Simulation summary

PBEsol+SOC predicts that a neutral Bi vacancy in LiSc2BiO6 in R3 (40-atom cell) has a total magnetization of the cell of 5 μB, a maximum site-projected spin moment of 0.585 μB and a largest single-atom μ_orb (magnitude) of 0.006 μB.
r²SCAN+rVV10 gives a Sn_P center (next to 4 In) in In3Ga4P4As3 in No. 160 (1 in 12) (remark: doubtful: the moment doesn't fit the electron count, so bands are partly filled on this k-mesh) a total magnetization of the cell of 0.547 μB and a maximum site-projected spin moment of 0.088 μB.
r2SCAN meta-GGA predicts that a neutral V_Os center in Li4OsH6 in No. 167 (44-atom cell) has a total magnetization of the cell of 2 μB.
SOGGA predicts that a neutral V_Ga center (site 6 of 7) in Ga7PAs6 in No. 8 (42-atom cell) (remark: doubtful) has a total magnetization of the cell of 0.496 μB and a maximum site-projected spin moment of 0.051 μB.
GGA-PBEsol predicts that a W_Zr center in cubic ZrV2O7 in No. 205 (1 in 4) (remark: doubtful) has a total magnetization of the cell of 0.500 μB and a maximum site-projected spin moment of 0.092 μB.
PBEsol+U gives a Ta_Ti center in CaTiGeO5 in No. 15 (1 in 4) a total magnetization of the cell of 1 μB and a maximum site-projected spin moment of 0.662 μB.
GGA-PBEsol predicts that a Sb_Mg center in chalcopyrite MgSiP2 (1 in 16) (remark: doubtful: the moment doesn't fit the electron count, so bands are partly filled on this k-mesh) has a total magnetization of the cell of 0.750 μB and a maximum site-projected spin moment of 0.143 μB.
HISS predicts that a C_N center in FePdNi2N in No. 123 (1 in 6) has a total magnetization of the cell of 27.98 μB and a maximum site-projected spin moment of 3.498 μB.
DFT-LDA gives a W_Pt center in pyrite-type PtN2 (1 in 8) a total magnetization of the cell of 2 μB and a maximum site-projected spin moment of 1.378 μB.
r²SCAN+D3(BJ) predicts that a neutral Mg vacancy (next to 3 S and 1 Se) in Mg2Cd5S5Se2 in Cm (28-atom cell) (remark: doubtful: the moment doesn't fit the electron count, so bands are partly filled on this k-mesh) has a total magnetization of the cell of 1.421 μB and a maximum site-projected spin moment of 0.305 μB.
GGA-PBEsol predicts that a neutral Mn_Ac center in Ac2ZnMnO6 in No. 12 (30-atom cell) has a total magnetization of the cell of 13 μB and a maximum site-projected spin moment of 3.296 μB.
TASK gives a neutral Vac_Mg center (site 1 of 3) in Mg5VO6 in No. 12 (36-atom cell) a total magnetization of the cell of 6.991 μB and a maximum site-projected spin moment of 2.352 μB.
GGA-PBEsol predicts that a Fe_Mn center (site 2 of 2) in gamma-MnP4 (1 in 8) (remark: doubtful: the cell isn't fully relaxed) has a total magnetization of the cell of 1 μB and a maximum site-projected spin moment of 0.552 μB.
r2SCAN meta-GGA gives P substituting for O (site 4 of 4) in CaGe2O5 in Pbam (1 in 20) a total magnetization of the cell of 1 μB and a maximum site-projected spin moment of 0.425 μB.
GGA-PBEsol predicts that a Ge_As center in CsKAs2P in No. 69 (1 in 12) (remark: doubtful: the moment doesn't fit the electron count, so bands are partly filled on this k-mesh) has a total magnetization of the cell of 0.691 μB and a maximum site-projected spin moment of 0.091 μB.
r2SCAN meta-GGA predicts that a neutral In vacancy (site 6 of 6) in ZnIn6GeN8 in Pm (32-atom cell) has a total magnetization of the cell of 3 μB and a maximum site-projected spin moment of 0.656 μB.
AM05+U predicts that Co substituting for Mg (6-fold site) in Mg2SiO4 in Cmc21 (12.5% Co) has a total magnetization of the cell of 3 μB and a maximum site-projected spin moment of 2.733 μB.
HISS predicts that an In_Si center in Fe2GaSi in No. 123 (1 in 8) (remark: doubtful) has a total magnetization of the cell of 33.28 μB.
GGA-PBEsol gives a Cu_Zn center (site 2 of 2) in BeZn4S5 in No. 119 (1 in 20) (remark: doubtful: the moment doesn't fit the electron count, so bands are partly filled on this k-mesh) a total magnetization of the cell of 0.846 μB and a maximum site-projected spin moment of 0.258 μB.
GGA-PBEsol predicts that a neutral Ag-on-Li antisite in LiSr2AgO4 in P4/mmm (32-atom cell) (remark: doubtful) has a total magnetization of the cell of 0.222 μB and a maximum site-projected spin moment of 0.065 μB.
SCAN+rVV10 gives a Ta_Ga center (4-fold site) in β-Ga2O3 (1 in 16) (remark: doubtful: the moment doesn't fit the electron count, so bands are partly filled on this k-mesh) a total magnetization of the cell of 0.889 μB and a maximum site-projected spin moment of 0.657 μB.
MS-B86bl predicts that a Si_As center (site 4 of 4) in ordered AlP0.5As0.5 in No. 1 (1 in 8) (remark: doubtful: the moment doesn't fit the electron count, so bands are partly filled on this k-mesh) has a total magnetization of the cell of 0.572 μB and a maximum site-projected spin moment of 0.091 μB.
HSE06 hybrid DFT predicts that a Mn_Al center in CuAlTe2 in No. 122 (1 in 10) has a total magnetization of the cell of 4 μB and a maximum site-projected spin moment of 4.423 μB.
LDA (VWN) predicts that an Ir_Zn center in sphalerite ZnSe (1 in 16) has a total magnetization of the cell of 3 μB and a maximum site-projected spin moment of 1.333 μB.
r2SCAN meta-GGA gives a neutral V_O center in Cs2TaOCl5 in No. 107 (36-atom cell) (remark: doubtful: the moment doesn't fit the electron count, so bands are partly filled on this k-mesh) a total magnetization of the cell of 1.401 μB and a maximum site-projected spin moment of 0.893 μB.
GGA-PBEsol gives a neutral Li_Y center in LiYF4 in No. 88 (24-atom cell) a total magnetization of the cell of 2 μB and a maximum site-projected spin moment of 0.326 μB.
r²SCAN-L predicts that a neutral V_In center in Rb2TlInO4 in No. 10 (32-atom cell) has a total magnetization of the cell of 3 μB and a maximum site-projected spin moment of 0.241 μB.
PBEsol+U gives a neutral V_Mn center (site 1 of 2) in MgMn2SnO6 in No. 146 (40-atom cell) a total magnetization of the cell of 25 μB and a maximum site-projected spin moment of 4.299 μB.
r2SCAN meta-GGA gives Y substituting for La in LiLa2FeO6 in R-3 (1 in 8) (remark: not the ground state) a total magnetization of the cell of 12 μB and a maximum site-projected spin moment of 2.459 μB.
HSE12s predicts that a neutral Cu_i center in BaAg2CuF8 in No. 82 (24-atom cell) has a total magnetization of the cell of 1 μB and a maximum site-projected spin moment of 0.876 μB.
r²SCAN+D3(BJ) gives a neutral V_Cd center (site 3 of 3) in ordered CdS0.6Se0.4 in No. 5 (30-atom cell) (remark: doubtful: the moment doesn't fit the electron count, so bands are partly filled on this k-mesh) a total magnetization of the cell of 1.778 μB and a maximum site-projected spin moment of 0.336 μB.
r2SCAN meta-GGA predicts that a Ca_Cu center in 2H beta-CuCNS (1 in 8) (remark: doubtful) has a total magnetization of the cell of 0.290 μB and a maximum site-projected spin moment of 0.008 μB.